Computed values

1. otherwise clean Ge(001)-2×1, reaction Si2H5* → SiH2* + SiH3* (decomposition of an adsorbed fragment; the group's SiH3 moves to a surface Ge atom that is three or more bonds from its site, and its Si atom bonds to a surface Ge atom that is two bonds from its site) at the two atoms of one dimer (Ge-Si2H5 and Ge-H), 2.56 nm² cell: r²SCAN+rVV10 (remark: a state with two lone dangling bonds may have a lower, spin-polarized form; other bonds change too; the reference surface relaxed to a lower form) zero-point correction to ΔE_rxn 0.01 eV